r2SCAN+rVV10 gives the band of the O-H stretch of weakly hydrogen-bonded OH bonded to Si (one mode per cell) at the reacting site after the step O-H* + SiH3(NiPr2) → O-SiH3* + HNiPr2 on a-SiO$_2$ surface at a coverage of 4.1 OH/nm² (1.5 nm² per periodic cell) (remark: such values missed their lab check in r2SCAN+rVV10; one small patch, and a learned potential made the glass; the product may have lower forms; rough for a hydrogen-bonded group) an anharmonicity-corrected wavenumber (Morse model) of 3553 cm^-1.

r2SCAN+rVV10 predicts that the band of the free N-H stretch of hydrogen-bonded NH2 bonded to Si (the higher in wavenumber of 2 such; one mode per cell) at the reacting site before the step N-H* + N-Hf(NH2)3* → (N)2Hf(NH2)2* + NH3 (earlier: HfCl4 binds at N-H and loses Cl as HCl, then NH3 replaces the grafted group's Cl with NH2, releasing HCl (three times)) on β-Si$_3$N$_4$(0001) with 6.0 NH$_2$/nm² and 6.0 NH/nm² (1.5 nm² per periodic cell) (remark: such values missed their lab check in r2SCAN+rVV10; rough for a hydrogen-bonded group) has an anharmonicity-corrected wavenumber (Morse model) of 3397 cm^-1.